Computed values

(11-20) hexagonal RhMg2Si surface (No. 194), 10.4 Å slab
functional: HSE06
near-Fermi-level density of states (DOS, window half-width ≈ 0.2 eV): 0.290 states/eV per atom